Computed values

## RhPdPb$_4$ (I422)
PBEsol results
shear modulus: 29 GPa
Young's modulus: 78 GPa

## Li$_2$SrSnO$_4$ (I$\bar{4}$2m)
r²SCAN results
shear modulus: 39 GPa
Young's modulus: 101 GPa

## defect chalcopyrite CdAl2Te4 (I-4)
r²SCAN results
shear modulus: 18 GPa
Young's modulus: 44 GPa

## Pd$_4$PbGeAs$_2$ (Pm)
r²SCAN+rVV10 results
shear modulus: 28 GPa
Young's modulus: 78 GPa

## MgB (Cmcm)
r²SCAN results
shear modulus: 78 GPa
Young's modulus: 181 GPa

## Pd$_3$Te (I$\bar{4}$)
r²SCAN results
shear modulus: 12 GPa
Young's modulus: 34 GPa

## TlAc$_4$Te$_3$ (I4/mmm)
r²SCAN+rVV10 results
shear modulus: 26 GPa
Young's modulus: 67 GPa

## MgHg2ZnTe4 (I-4)
r²SCAN+rVV10 results
shear modulus: 15 GPa
Young's modulus: 41 GPa